First-principles data

* ZrW₂CrMo₂N₆ in P312: DFT-LDA (remark: doubtful: it includes the strain energy of another functional's geometry) excess enthalpy over a mechanical mixture of P312 ZrW₂Mo₃N₆ and P312 ZrW₂Cr₃N₆ 14.19 meV/atom